DFT results

We ran PET-OMAD-S+D3(BJ) (machine-learned potential) on trigonal ZrSnS3Se in P3m1, #156 (at p = 4.5 GPa) and found that its atomic volume is 19.8 Å3/atom.
When cubic W2Ni in Fm-3m, #225 is calculated with GGA-PBE, the atomic volume is 16.0 Å3/atom.
We ran PET-OMat-S+D3(BJ) (machine-learned potential) on hexagonal AlBNP in P-6m2, #187 ((0001) plane strained biaxially by +2%) and found that its atomic volume is 14.7 Å3/atom.
We ran MACE-MPA-0 (machine-learned potential) on NiCoPd in I4mm and found that its atomic volume is 12.6 Å3/atom.